{"compound": "HgPb2Cl6", "space_group": "P-1", "method": "r2SCAN+rVV10", "theoretical hydrostatic band-gap deformation potential (∂E_g/∂ ln V) [eV]": 1.79, "dE_g/dP [meV per GPa]": -103.6, "theoretical volume deformation potential of the minimum direct band gap [eV]": 4.04}
{"compound": "ZrSrN2", "space_group": "R-3m", "method": "r2SCAN+rVV10", "theoretical hydrostatic band-gap deformation potential (∂E_g/∂ ln V) [eV]": 1.40, "dE_g/dP [meV per GPa]": -8.4, "theoretical volume deformation potential of the minimum direct band gap [eV]": 1.98}
{"compound": "Tl3Li3Br10", "space_group": "P-1", "method": "r2SCAN+rVV10", "theoretical hydrostatic band-gap deformation potential (∂E_g/∂ ln V) [eV]": 0.84, "dE_g/dP [meV per GPa]": -43.3, "theoretical volume deformation potential of the minimum direct band gap [eV]": 0.36}
{"compound": "Ca3BN3", "space_group": "P4/mmm", "method": "r2SCAN", "theoretical hydrostatic band-gap deformation potential (∂E_g/∂ ln V) [eV]": -0.18, "dE_g/dP [meV per GPa]": 2.0, "theoretical volume deformation potential of the minimum direct band gap [eV]": -0.22}
{"compound": "Al4CuP3S2", "space_group": "I-4m2", "method": "r2SCAN+rVV10", "theoretical hydrostatic band-gap deformation potential (∂E_g/∂ ln V) [eV]": 0.87, "dE_g/dP [meV per GPa]": -9.6, "theoretical volume deformation potential of the minimum direct band gap [eV]": 0.17}
{"compound": "Ag2Sr4C6Se5", "space_group": "P321", "method": "r2SCAN+rVV10", "theoretical hydrostatic band-gap deformation potential (∂E_g/∂ ln V) [eV]": -0.78, "dE_g/dP [meV per GPa]": 14.3, "theoretical volume deformation potential of the minimum direct band gap [eV]": -0.78}
{"compound": "MgSrSi", "space_group": "Pnma", "method": "r2SCAN", "theoretical hydrostatic band-gap deformation potential (∂E_g/∂ ln V) [eV]": 1.33, "dE_g/dP [meV per GPa]": -30.0, "theoretical volume deformation potential of the minimum direct band gap [eV]": 0.51}